Computed values

Compound & System & Method & Remark & Harmonic wavenumber [cm^-1] \\
\hline
α-cristobalite SiO2(101) with 4.9 single silanols per nm² & band of the Si-O stretch of O bonded to Hf and Si (mixed with the Hf-O stretch of O bonded to Hf and Si; one mode per cell) at the reacting site after the step O-Hf(NEtMe)(OH)2* + H2O → O-Hf(OH)3* + HNEtMe (earlier: Hf(NEtMe)4 binds at O-H and loses NEtMe as HNEtMe, then H2O replaces the grafted group's NEtMe with OH, releasing HNEtMe (twice)), 1.6 nm² cell & PBEsol & such values missed their lab check in r2SCAN+rVV10; the product may have lower forms & 1025 \\